Calculated properties

[r²SCAN+U] rhombohedral NiTeF6 (R-3): NN Ni–F separation = 2.00 Å, NN Te–F separation = 2.08 Å
[DFT (r2SCAN)] CuTaVS4 (Imma): magnitude of the V spin magnetic moment with spin-orbit coupling = 1.93 μ_B
[r²SCAN+rVV10] CsTa2S4 (Pnnm): average atomic basin volume of cesium from Bader analysis = 34.7 Å³, average atomic basin volume of tantalum from Bader analysis = 13.1 Å³, average atomic basin volume of sulfur from Bader analysis = 25.1 Å³
[DFT (r2SCAN)] Co4Ge5 (P21/m): average atomic basin volume of cobalt from Bader analysis = 11.9 Å³, average atomic basin volume of germanium from Bader analysis = 14.5 Å³
[r²SCAN+rVV10] K2ReS4 (P21/m): average atomic basin volume of potassium from Bader analysis = 20.9 Å³, average atomic basin volume of rhenium from Bader analysis = 16.6 Å³, average atomic basin volume of sulfur from Bader analysis = 32.5 Å³
[DFT (r2SCAN)] tetragonal CaY2Ag2 (P4/mbm): 4d orbital population per Y atom (occupied states) = 2.2, centroid of the occupied Y 4d PDOS (E_F = 0) = -1.49 eV, 4d orbital population per Ag atom (occupied states) = 9.7, centroid of the occupied Ag 4d PDOS (E_F = 0) = -5.26 eV
[r²SCAN+rVV10 shifted to the HSE06 gap] monoclinic C13H14O7 (C2/c): RI at 589 nm (vibration direction 32° from a) = 1.53, refractive index at 589 nm for light polarized along b = 2.00, principal refractive index at 589 nm (axis inclined 40° to c) = 2.28
[DFT (r2SCAN)] hexagonal Ca2Mo3As3 (P-6m2): shortest Mo–Mo distance = 2.65 Å, NN Mo–As separation = 2.71 Å, NN Ca–As separation = 2.89 Å